monoclinic ScCu₉Al₂ (C2/m), neutral point defect V(Cu) (7-fold site), 36-site supercell, all Δμ = 0 relative to the elemental phases | r2SCAN+D3(BJ)-ATM (remark: doubtful: it includes the strain energy of another functional's geometry) | formation energy E_f 0.52 eV
johachidolite (CaAlB₃O₇), neutral point defect V(B) (site 1 of 2), 48-site supercell, all Δμ = 0 relative to the elemental phases | DFT-LDA (remark: doubtful: it includes the strain energy of another functional's geometry) | formation energy E_f 11.66 eV
Ta6Nb2CN3 (P2/m), neutral Ta vacancy (site 2 of 3), 24-atom cell, from the pure elements | HSE06 hybrid DFT (remark: doubtful: it includes the strain energy of another functional's geometry) | formation energy E_f 2.90 eV
SrZn3Ga9 (P-1), neutral Ga vacancy (12-fold site), 26-atom cell, from the pure elements | r2SCAN+SOC (remark: doubtful: it includes the strain energy of another functional's geometry) | formation energy E_f 0.04 eV
MnSb4Se7 (C2/m), neutral Sb vacancy (6-fold site), 36-atom cell, from the pure elements | DFT (PBEsol) (remark: not the ground state; doubtful) | formation energy E_f 1.14 eV
rhombohedral Ag₂CuAl₂ (R3m), neutral point defect V(Ag) (next to 9 Ag and 3 Cu), 35-site supercell, all Δμ = 0 relative to the elemental phases | r2SCAN+SOC (remark: doubtful: it includes the strain energy of another functional's geometry) | formation energy E_f 0.97 eV
tetragonal Ca₂Ir₄ZnGa₃ (P4̄m2), neutral point defect Hᵢ, 40-site supercell, all Δμ = 0 relative to the elemental phases | r2SCAN+D3(BJ) | formation energy E_f -0.19 eV
tetragonal Zr₅C₂N₃ (I4/mmm), neutral point defect V(N) (site 2 of 2), 50-site supercell, all Δμ = 0 relative to the elemental phases | r2SCAN meta-GGA (remark: doubtful) | formation energy E_f 3.53 eV
monoclinic Ga₂Al₆As₅Sb₃ (Cm), neutral point defect Sb(As) (site 3 of 5), 48-site supercell, all Δμ = 0 relative to the elemental phases | PET-MAD-S 1.6 (machine-learned potential) | formation energy E_f 0.73 eV
Y3GaSi3 (Imm2), neutral Ga-on-Si antisite (3-fold site), 35-atom cell, from the pure elements | DFT (PBEsol) | formation energy E_f 0.05 eV
rhombohedral CdZnSe₂ (R3m), neutral point defect V(Zn) (site 2 of 2), 32-site supercell, all Δμ = 0 relative to the elemental phases | SCAN (remark: doubtful: it includes the strain energy of another functional's geometry) | formation energy E_f 3.49 eV
Ca2InBiN (P4/mmm), neutral N vacancy, 30-atom cell, from the pure elements | DFT-LDA (remark: doubtful: it includes the strain energy of another functional's geometry) | formation energy E_f 0.52 eV
tetragonal Cs₂HfBrI₅ (I4mm), neutral point defect Hfᵢ, 36-site supercell, all Δμ = 0 relative to the elemental phases | HSE06 hybrid DFT (remark: doubtful: it includes the strain energy of another functional's geometry) | formation energy E_f 3.74 eV
trigonal ScAl₅N₆ (P31m), neutral point defect V(Al) (site 1 of 2), 36-site supercell, all Δμ = 0 relative to the elemental phases | DFT (PBEsol) | formation energy E_f 9.40 eV
orthorhombic Sn₃SiGe₄ (Amm2), neutral point defect Ge(Si), 32-site supercell, all Δμ = 0 relative to the elemental phases | r2SCAN meta-GGA | formation energy E_f -0.21 eV
tetragonal MgScPd₆ (P4/mmm), neutral point defect Sc(Mg), 32-site supercell, all Δμ = 0 relative to the elemental phases | HSE06 hybrid DFT (remark: doubtful: it includes the strain energy of another functional's geometry) | formation energy E_f -1.85 eV
monoclinic Ga₂AlN₂As (Pm), neutral point defect Asᵢ, 24-site supercell, all Δμ = 0 relative to the elemental phases | mBEEF (remark: doubtful: it includes the strain energy of another functional's geometry) | formation energy E_f 5.04 eV
trigonal Zr₃TiSeTe₇ (P3m1), neutral point defect Se(Te) (site 7 of 7), 36-site supercell, all Δμ = 0 relative to the elemental phases | HSE06+D3(BJ) (remark: doubtful: it includes the strain energy of another functional's geometry) | formation energy E_f -0.30 eV
scheelite-type BaWO₄, neutral point defect Fᵢ, 24-site supercell, all Δμ = 0 relative to the elemental phases | HSE06 hybrid DFT (remark: doubtful: it includes the strain energy of another functional's geometry) | formation energy E_f -0.28 eV
cubic Pd₃Sb₂S₂ (I2₁3), neutral point defect Bᵢ, 28-site supercell, all Δμ = 0 relative to the elemental phases | MS1 (remark: doubtful: it includes the strain energy of another functional's geometry) | formation energy E_f 1.95 eV
monoclinic CaPd₄Au₈ (C2/m), neutral point defect Oᵢ, 26-site supercell, all Δμ = 0 relative to the elemental phases | TM (remark: doubtful: it includes the strain energy of another functional's geometry) | formation energy E_f -0.47 eV
trigonal PbRuTeO₆ (P312), neutral point defect Liᵢ, 27-site supercell, all Δμ = 0 relative to the elemental phases | MACE-MPA-0 (machine-learned potential) | formation energy E_f -2.08 eV
orthorhombic WMoRu₄Ir₂ (Amm2), neutral point defect V(Ir), 32-site supercell, all Δμ = 0 relative to the elemental phases | r2SCAN meta-GGA | formation energy E_f 3.67 eV
triclinic InGa₇As₂Sb₆ (P1), neutral point defect V(Sb) (site 1 of 6), 32-site supercell, all Δμ = 0 relative to the elemental phases | DFT (PBEsol) | formation energy E_f 2.54 eV